Simulation summary

[r2SCAN+rVV10] Er2Ho3Se6 (C2/m): bulk modulus = 74 GPa
[r²SCAN] La3Pt2 (R-3): formation energy = -1.05 eV/atom
[QSGW with the vertex] AsCdSeY (P3m1): band gap by QSGW with the vertex = 2.06 eV, least direct gap by QSGW with the vertex = 2.43 eV
[r²SCAN] CdO4Zn3 (P6_3mc): density = 6.02 g/cm³, energy above competing phases = 31 meV/atom, cohesive energy = 3.59 eV/atom
[HSE06] Al2Mg9P8 (Cc): theoretical band gap = 1.98 eV
[r²SCAN] B16Ga4Hf2Mg2Sc5 (R-3m): density = 5.48 g/cm³, states at Fermi level = 0.26 per eV per atom
[r²SCAN] BPt3 (Cm): net magnetic moment = 0.00 μB/atom
[r²SCAN] AlIr2O6 (Pbcn), (001) surface: work function = 6.08 eV
[r²SCAN] B12HLa2 (P4/mmm): formation energy = -0.48 eV/atom
[r2SCAN+rVV10] CoPa (Cmcm), (101) surface plane, ISPIN = 1: work function = 3.51 eV
[r²SCAN] BaP6Pt4 (C2/c), elements: metals (remark: another defect is cheaper): energy of the cheapest swap of two unlike atoms = 6.00 eV
[HSE06, as a correction to r2SCAN+rVV10] CdSe2Zn (P-4m2), (100) surface plane: ionisation energy by HSE06 = 6.18 eV, electron affinity by HSE06 = 4.26 eV
[HSEsol] As2Cs24Sn7Te23 (P1): net magnetic moment = 0.00 μB/atom
[HSE06] CuMg2InTe4 (I-4): theoretical least direct gap = 1.88 eV, theoretical band gap with spin-orbit coupling = 1.64 eV
[r²SCAN] GaInTa4Te4 (C2/m): shear modulus = 17 GPa, Young's modulus = 42 GPa
[r2SCAN+rVV10] BiCu6Mg4O12Sb (P-31m): shear modulus = 49 GPa, Young's modulus = 131 GPa
[r2SCAN+rVV10] BaO4Sr3 (Pm-3m): bulk modulus = 91 GPa
[r2SCAN+rVV10] BiClHgO2 (P2_1/m): shear modulus = 18 GPa, Young's modulus = 47 GPa
[r²SCAN] B2 RuTi (Pm-3m), (211) surface plane: surface energy = 2.98 J/m2
[LDA] Hf2N10NaSc7 (R3m): net magnetic moment = 0.00 μB/atom
[r²SCAN] Mg4O7Zn3 (P6_3): volume = 11.8 Å³/atom
[r²SCAN] BiO7Y3 (Cmcm): shear modulus = 83 GPa, Young's modulus = 212 GPa
[r²SCAN] O32Sm2Sr29 (I4/mmm): formation energy = -3.02 eV/atom
[HSE06+D3] BSSe2W (R3m): theoretical band gap = 1.71 eV